Relaxed structures from a DFT study of CH2OH adsorbed on Ru(0001) precovered with 1.3 dmpd per nm²

They can include metastable forms and reference structures, such as a clean host or a free molecule. Learned potentials proposed many of the starting structures, and made any amorphous part.

A slab (C15H25ORu100), relaxed in rev-vdW-DF2 with the first 50 atoms held:
141
Lattice="13.5531 0 0 -6.7765 11.7373 0 0 0 25" pbc="T T F"
Ru 0 1.565 6
Ru 2.711 1.565 6
Ru 5.421 1.565 6
Ru 8.132 1.565 6
Ru 10.842 1.565 6
Ru -1.355 3.912 6
Ru 1.355 3.912 6
Ru 4.066 3.912 6
Ru 6.777 3.912 6
Ru 9.487 3.912 6
Ru -2.711 6.26 6
Ru 0 6.26 6
Ru 2.711 6.26 6
Ru 5.421 6.26 6
Ru 8.132 6.26 6
Ru -4.066 8.607 6
Ru -1.355 8.607 6
Ru 1.355 8.607 6
Ru 4.066 8.607 6
Ru 6.776 8.607 6
Ru -5.421 10.955 6
Ru -2.711 10.955 6
Ru 0 10.955 6
Ru 2.711 10.955 6
Ru 5.421 10.955 6
Ru 1.355 0.782 8.138
Ru 4.066 0.782 8.138
Ru 6.777 0.782 8.138
Ru 9.487 0.782 8.138
Ru 12.198 0.782 8.138
Ru 0 3.13 8.138
Ru 2.711 3.13 8.138
Ru 5.421 3.13 8.138
Ru 8.132 3.13 8.138
Ru 10.843 3.13 8.138
Ru -1.355 5.477 8.138
Ru 1.355 5.477 8.138
Ru 4.066 5.477 8.138
Ru 6.777 5.477 8.138
Ru 9.487 5.477 8.138
Ru -2.711 7.825 8.138
Ru 0 7.825 8.138
Ru 2.711 7.825 8.138
Ru 5.421 7.825 8.138
Ru 8.132 7.825 8.138
Ru -4.066 10.172 8.138
Ru -1.355 10.172 8.138
Ru 1.355 10.172 8.138
Ru 4.066 10.172 8.138
Ru 6.777 10.172 8.138
Ru -1.343 3.916 10.231
Ru 4.069 3.914 10.224
Ru -0.002 1.564 10.268
Ru 2.715 1.577 10.268
Ru 5.41 1.557 10.278
Ru 8.128 1.562 10.281
Ru 10.84 1.568 10.266
Ru 1.36 3.91 10.275
Ru 6.79 3.912 10.29
Ru 9.496 3.907 10.265
Ru -2.718 6.249 10.281
Ru 0.003 6.271 10.281
Ru 2.713 6.255 10.277
Ru 5.405 6.257 10.281
Ru 8.127 6.268 10.254
Ru -4.076 8.606 10.275
Ru -1.354 8.603 10.277
Ru 1.351 8.61 10.267
Ru 4.061 8.616 10.269
Ru 6.774 8.614 10.266
Ru -0.005 10.949 10.283
Ru -5.416 10.955 10.271
Ru -2.705 10.955 10.254
Ru 2.707 10.95 10.291
Ru 5.428 10.952 10.269
Ru 1.316 0.8 12.336
Ru 6.818 0.793 12.332
Ru 9.468 0.767 12.322
Ru 12.206 0.793 12.305
Ru -0.005 3.114 12.331
Ru 5.444 3.127 12.337
Ru 8.118 3.086 12.35
Ru -1.333 5.495 12.348
Ru 1.354 5.505 12.322
Ru 4.062 5.498 12.348
Ru -2.677 7.811 12.318
Ru 0.002 7.824 12.339
Ru 2.695 7.812 12.335
Ru 5.375 7.796 12.302
Ru 1.342 10.165 12.337
Ru 2.685 3.147 12.428
Ru 10.858 3.1 12.425
Ru 6.75 5.496 12.355
Ru 8.129 7.857 12.355
Ru -4.077 10.131 12.357
Ru -1.328 10.139 12.367
Ru 4.073 10.182 12.363
Ru 6.738 10.157 12.407
Ru 4.091 0.749 12.475
Ru 9.463 5.51 12.465
C 4.018 3.684 14.124
C 8.073 6.242 14.091
C -2.74 10.926 14.096
C -1.619 3.968 14.16
H 5.059 3.227 14.259
H -1.498 5.091 14.295
H 7.114 5.649 14.318
H -3.732 10.405 14.339
C 2.977 1.393 14.37
C 9.428 4.195 14.355
C 6.104 10.201 14.439
H 1.992 0.875 14.512
C 2.894 2.849 14.545
C 10.645 3.393 14.534
H 8.483 3.604 14.489
H 7.926 7.288 14.469
O 4.628 10.094 14.534
H -1.904 10.264 14.452
C 4.148 0.568 14.588
H -0.74 3.467 14.602
H 4.032 4.701 14.568
C 9.309 5.622 14.585
H 4.395 9.149 14.674
H 6.34 11.171 14.904
H 6.55 9.393 15.041
H 6.22 0.474 15.197
H -3.247 7.436 15.209
H 11.45 1.531 15.289
H 9.674 1.61 15.282
H 1.652 4.443 15.332
C 5.262 0.894 15.549
C 10.59 2.199 15.454
H 0.977 2.797 15.532
C 1.903 3.392 15.543
C -3.409 6.405 15.566
H 5.396 1.971 15.706
H -2.431 5.953 15.762
H 5.034 0.442 16.531
H 10.596 2.523 16.512
H 9.606 6.46 16.53
H 2.321 3.331 16.565

A slab (C15H25ORu100), relaxed in rev-vdW-DF2 with the first 50 atoms held:
141
Lattice="13.5531 0 0 -6.7765 11.7373 0 0 0 25" pbc="T T F"
Ru 0 1.565 6
Ru 2.711 1.565 6
Ru 5.421 1.565 6
Ru 8.132 1.565 6
Ru 10.842 1.565 6
Ru -1.355 3.912 6
Ru 1.355 3.912 6
Ru 4.066 3.912 6
Ru 6.777 3.912 6
Ru 9.487 3.912 6
Ru -2.711 6.26 6
Ru 0 6.26 6
Ru 2.711 6.26 6
Ru 5.421 6.26 6
Ru 8.132 6.26 6
Ru -4.066 8.607 6
Ru -1.355 8.607 6
Ru 1.355 8.607 6
Ru 4.066 8.607 6
Ru 6.776 8.607 6
Ru -5.421 10.955 6
Ru -2.711 10.955 6
Ru 0 10.955 6
Ru 2.711 10.955 6
Ru 5.421 10.955 6
Ru 1.355 0.782 8.138
Ru 4.066 0.782 8.138
Ru 6.777 0.782 8.138
Ru 9.487 0.782 8.138
Ru 12.198 0.782 8.138
Ru 0 3.13 8.138
Ru 2.711 3.13 8.138
Ru 5.421 3.13 8.138
Ru 8.132 3.13 8.138
Ru 10.843 3.13 8.138
Ru -1.355 5.477 8.138
Ru 1.355 5.477 8.138
Ru 4.066 5.477 8.138
Ru 6.777 5.477 8.138
Ru 9.487 5.477 8.138
Ru -2.711 7.825 8.138
Ru 0 7.825 8.138
Ru 2.711 7.825 8.138
Ru 5.421 7.825 8.138
Ru 8.132 7.825 8.138
Ru -4.066 10.172 8.138
Ru -1.355 10.172 8.138
Ru 1.355 10.172 8.138
Ru 4.066 10.172 8.138
Ru 6.777 10.172 8.138
Ru 0.005 1.56 10.289
Ru 2.708 1.562 10.275
Ru 5.427 1.563 10.278
Ru 8.129 1.572 10.279
Ru 10.846 1.567 10.291
Ru -1.355 3.911 10.252
Ru 1.353 3.916 10.272
Ru 4.063 3.912 10.28
Ru 6.787 3.914 10.27
Ru 9.486 3.912 10.263
Ru -2.713 6.258 10.267
Ru 0.01 6.262 10.26
Ru 2.708 6.255 10.263
Ru 5.416 6.255 10.272
Ru 8.118 6.26 10.253
Ru -4.065 8.609 10.261
Ru -1.358 8.606 10.275
Ru 1.352 8.606 10.281
Ru 4.055 8.614 10.271
Ru 6.768 8.61 10.28
Ru -5.417 10.948 10.286
Ru -2.715 10.947 10.262
Ru -0.001 10.956 10.282
Ru 2.709 10.964 10.274
Ru 5.424 10.957 10.261
Ru 4.112 0.801 12.314
Ru 6.774 0.783 12.338
Ru 0.052 3.129 12.348
Ru 2.762 3.122 12.33
Ru 5.437 3.123 12.342
Ru 8.113 3.121 12.334
Ru 10.84 3.15 12.335
Ru 4.066 5.436 12.346
Ru 6.776 5.446 12.326
Ru 2.662 7.79 12.349
Ru 8.118 7.821 12.311
Ru -2.721 7.853 12.348
Ru 0.013 7.859 12.329
Ru 6.772 10.15 12.329
Ru -1.343 10.166 12.336
Ru 1.299 10.173 12.333
Ru 1.372 0.767 12.359
Ru 9.488 0.82 12.369
Ru 12.172 0.808 12.352
Ru 1.324 5.414 12.395
Ru -1.345 5.499 12.369
Ru 9.461 5.5 12.429
Ru 5.409 7.787 12.42
Ru -4.075 10.219 12.409
Ru 4.02 10.191 12.434
C 10.874 0.041 14.148
C 4.086 7.245 14.145
C 0.257 4.538 14.207
C -3.78 6.792 14.204
H 0.063 3.419 14.347
C -2.244 4.765 14.314
H -2.88 7.489 14.282
H 3.041 7.692 14.275
H 11.878 0.518 14.389
H 11.278 3.643 14.423
C 5.143 9.54 14.364
C -4.356 10.758 14.446
O 1.713 0.325 14.549
C -0.939 5.356 14.515
C 9.996 5.392 14.531
C 5.21 8.087 14.543
H 6.122 10.058 14.52
H 10.073 0.692 14.568
H 4.082 6.234 14.6
C 3.973 10.371 14.557
H 2.39 1.02 14.701
H 8.92 7.269 14.708
H 1.141 4.75 14.836
H -5.011 10.042 14.967
H -3.403 10.84 14.99
H 0.087 7.188 15.067
H 1.886 10.434 15.13
H 9.078 3.598 15.318
H 8.018 5.019 15.346
H 6.423 6.478 15.324
C 9.057 4.688 15.481
C -0.701 6.517 15.453
C 6.215 7.541 15.521
H 7.161 8.102 15.47
C 2.846 10.034 15.501
H -1.595 7.118 15.648
H 2.724 8.959 15.674
H -0.351 6.117 16.423
H 9.355 4.884 16.529
H 3.05 10.505 16.481
H 5.831 7.633 16.554

A slab (C15H25ORu100), relaxed in rev-vdW-DF2 with the first 50 atoms held:
141
Lattice="13.5531 0 0 -6.7765 11.7373 0 0 0 25" pbc="T T F"
Ru 0 1.565 6
Ru 2.711 1.565 6
Ru 5.421 1.565 6
Ru 8.132 1.565 6
Ru 10.842 1.565 6
Ru -1.355 3.912 6
Ru 1.355 3.912 6
Ru 4.066 3.912 6
Ru 6.777 3.912 6
Ru 9.487 3.912 6
Ru -2.711 6.26 6
Ru 0 6.26 6
Ru 2.711 6.26 6
Ru 5.421 6.26 6
Ru 8.132 6.26 6
Ru -4.066 8.607 6
Ru -1.355 8.607 6
Ru 1.355 8.607 6
Ru 4.066 8.607 6
Ru 6.776 8.607 6
Ru -5.421 10.955 6
Ru -2.711 10.955 6
Ru 0 10.955 6
Ru 2.711 10.955 6
Ru 5.421 10.955 6
Ru 1.355 0.782 8.138
Ru 4.066 0.782 8.138
Ru 6.777 0.782 8.138
Ru 9.487 0.782 8.138
Ru 12.198 0.782 8.138
Ru 0 3.13 8.138
Ru 2.711 3.13 8.138
Ru 5.421 3.13 8.138
Ru 8.132 3.13 8.138
Ru 10.843 3.13 8.138
Ru -1.355 5.477 8.138
Ru 1.355 5.477 8.138
Ru 4.066 5.477 8.138
Ru 6.777 5.477 8.138
Ru 9.487 5.477 8.138
Ru -2.711 7.825 8.138
Ru 0 7.825 8.138
Ru 2.711 7.825 8.138
Ru 5.421 7.825 8.138
Ru 8.132 7.825 8.138
Ru -4.066 10.172 8.138
Ru -1.355 10.172 8.138
Ru 1.355 10.172 8.138
Ru 4.066 10.172 8.138
Ru 6.777 10.172 8.138
Ru 2.716 1.562 10.247
Ru 8.133 1.567 10.248
Ru 2.715 6.271 10.232
Ru 5.431 10.95 10.226
Ru 0.003 1.576 10.29
Ru 5.411 1.561 10.283
Ru 10.83 1.554 10.279
Ru -1.362 3.908 10.276
Ru 1.353 3.921 10.264
Ru 4.053 3.909 10.282
Ru 6.773 3.912 10.28
Ru 9.479 3.905 10.277
Ru -2.709 6.265 10.272
Ru -0.001 6.258 10.267
Ru 5.43 6.258 10.278
Ru 8.13 6.256 10.272
Ru -4.053 8.595 10.258
Ru -1.357 8.603 10.258
Ru 1.355 8.602 10.277
Ru 4.062 8.612 10.284
Ru 6.771 8.609 10.283
Ru -5.426 10.946 10.284
Ru -2.709 10.952 10.276
Ru 0.003 10.957 10.281
Ru 2.722 10.954 10.265
Ru 1.347 0.759 12.346
Ru 12.207 0.794 12.337
Ru -0.05 3.137 12.344
Ru 5.428 3.163 12.319
Ru 10.875 3.157 12.332
Ru 9.491 5.43 12.32
Ru -1.388 5.486 12.325
Ru 4.093 5.484 12.349
Ru 6.77 5.461 12.334
Ru -0.049 7.841 12.329
Ru 2.686 7.822 12.335
Ru 5.434 7.804 12.324
Ru 1.331 10.127 12.346
Ru -4.073 10.153 12.33
Ru -1.327 10.184 12.322
Ru 6.768 10.167 12.337
Ru 4.105 0.751 12.362
Ru 6.738 0.777 12.363
Ru 8.12 3.167 12.368
Ru 1.331 5.497 12.42
Ru -2.73 7.807 12.412
Ru 8.139 7.814 12.364
Ru 4.077 10.137 12.434
Ru 9.469 0.812 12.468
Ru 2.728 3.095 12.463
C 2.657 1.516 14.076
C 8.093 1.548 14.098
C 5.201 11.026 14.13
C 2.615 6.002 14.152
C -3.91 8.125 14.165
H 12.101 0.418 14.267
H 1.665 0.974 14.303
H 7.148 0.952 14.348
C 1.562 3.714 14.348
H 3.651 5.549 14.289
H 8.533 7.839 14.297
C 2.698 11.262 14.376
H 3.489 0.866 14.457
H 7.943 2.603 14.456
H 0.575 3.193 14.478
C 1.475 5.168 14.531
O -3.912 9.564 14.523
C 3.918 10.463 14.55
H 1.759 10.669 14.522
C 9.347 0.953 14.583
C 2.735 2.894 14.58
H 2.616 7.014 14.593
H -2.964 9.809 14.633
H 6.093 10.532 14.57
H -3.435 7.542 14.973
H 10.302 2.797 15.185
H 4.803 2.857 15.208
H -0.55 5.21 15.284
H 0.263 6.793 15.289
H 4.676 8.584 15.323
C 10.186 1.758 15.54
C 0.416 5.715 15.454
H 2.916 8.832 15.542
C 3.896 9.331 15.544
C 3.827 3.225 15.565
H 11.185 1.336 15.7
H 3.917 4.299 15.765
H 9.679 1.789 16.522
H 3.606 2.726 16.527
H 0.704 5.556 16.511
H 4.066 9.719 16.566

A slab (C15H25ORu100), relaxed in rev-vdW-DF2 with the first 50 atoms held:
141
Lattice="13.5531 0 0 -6.7765 11.7373 0 0 0 25" pbc="T T F"
Ru 0 1.565 6
Ru 2.711 1.565 6
Ru 5.421 1.565 6
Ru 8.132 1.565 6
Ru 10.842 1.565 6
Ru -1.355 3.912 6
Ru 1.355 3.912 6
Ru 4.066 3.912 6
Ru 6.777 3.912 6
Ru 9.487 3.912 6
Ru -2.711 6.26 6
Ru 0 6.26 6
Ru 2.711 6.26 6
Ru 5.421 6.26 6
Ru 8.132 6.26 6
Ru -4.066 8.607 6
Ru -1.355 8.607 6
Ru 1.355 8.607 6
Ru 4.066 8.607 6
Ru 6.776 8.607 6
Ru -5.421 10.955 6
Ru -2.711 10.955 6
Ru 0 10.955 6
Ru 2.711 10.955 6
Ru 5.421 10.955 6
Ru 1.355 0.782 8.138
Ru 4.066 0.782 8.138
Ru 6.777 0.782 8.138
Ru 9.487 0.782 8.138
Ru 12.198 0.782 8.138
Ru 0 3.13 8.138
Ru 2.711 3.13 8.138
Ru 5.421 3.13 8.138
Ru 8.132 3.13 8.138
Ru 10.843 3.13 8.138
Ru -1.355 5.477 8.138
Ru 1.355 5.477 8.138
Ru 4.066 5.477 8.138
Ru 6.777 5.477 8.138
Ru 9.487 5.477 8.138
Ru -2.711 7.825 8.138
Ru 0 7.825 8.138
Ru 2.711 7.825 8.138
Ru 5.421 7.825 8.138
Ru 8.132 7.825 8.138
Ru -4.066 10.172 8.138
Ru -1.355 10.172 8.138
Ru 1.355 10.172 8.138
Ru 4.066 10.172 8.138
Ru 6.777 10.172 8.138
Ru -1.35 3.915 10.231
Ru 5.428 10.951 10.249
Ru -0.011 1.56 10.277
Ru 2.703 1.561 10.271
Ru 5.422 1.562 10.273
Ru 8.123 1.564 10.265
Ru 10.845 1.572 10.265
Ru 1.363 3.919 10.275
Ru 4.059 3.916 10.265
Ru 6.767 3.914 10.279
Ru 9.489 3.899 10.275
Ru -2.706 6.258 10.263
Ru -0.007 6.264 10.278
Ru 2.709 6.262 10.278
Ru 5.422 6.252 10.251
Ru 8.127 6.26 10.293
Ru -4.051 8.599 10.267
Ru -1.354 8.608 10.255
Ru 1.349 8.605 10.277
Ru 4.064 8.606 10.275
Ru 6.784 8.604 10.29
Ru -5.428 10.951 10.281
Ru -2.706 10.95 10.285
Ru 0 10.953 10.278
Ru 2.711 10.956 10.281
Ru 1.367 0.781 12.319
Ru 4.062 0.758 12.349
Ru 6.809 0.751 12.337
Ru 9.434 0.785 12.342
Ru 0.021 3.137 12.34
Ru 2.676 3.097 12.344
Ru 8.131 3.123 12.326
Ru 9.453 5.44 12.314
Ru -1.35 5.502 12.35
Ru 1.324 5.495 12.323
Ru 6.825 5.462 12.346
Ru -0.027 7.815 12.334
Ru 5.414 7.812 12.341
Ru -1.321 10.18 12.33
Ru 1.346 10.163 12.335
Ru 6.778 10.154 12.347
Ru 5.423 3.096 12.413
Ru 10.825 3.144 12.431
Ru -2.737 7.819 12.413
Ru 8.156 7.829 12.365
Ru 2.693 7.856 12.353
Ru -4.068 10.2 12.35
Ru 4.044 10.171 12.353
Ru 12.223 0.748 12.48
Ru 4.012 5.502 12.452
C 4.098 2.502 14.139
C -1.381 3.72 14.113
C 4.126 7.007 14.13
C 5.384 10.947 14.113
C -3.863 8.154 14.189
H 3.064 2.955 14.287
H -0.333 3.28 14.26
H 5.134 7.493 14.349
H 8.589 7.852 14.321
C 11.129 1.429 14.395
C 5.177 4.777 14.371
H 4.389 10.443 14.359
C 5.235 3.325 14.54
H -1.373 4.745 14.545
H 6.161 5.285 14.53
H 3.314 7.662 14.525
O -3.888 9.588 14.547
H 6.219 10.28 14.456
C 12.297 0.593 14.589
H 10.146 0.923 14.553
H 4.089 1.483 14.58
C 11.056 2.885 14.553
C 4.008 5.61 14.571
H -2.949 9.862 14.653
H -3.369 7.577 14.991
H 0.823 0.451 15.164
H 6.489 1.704 15.244
H 1.935 5.709 15.177
H 9.809 4.49 15.306
H 7.198 3.334 15.405
C -0.115 0.91 15.522
C 6.265 2.757 15.476
H 9.131 2.852 15.504
C 10.058 3.441 15.532
C 2.891 5.285 15.532
H 0.052 1.986 15.651
H 2.752 4.21 15.694
H 13.216 0.487 16.52
H 5.908 2.817 16.522
H 3.118 5.739 16.513
H 10.46 3.388 16.562
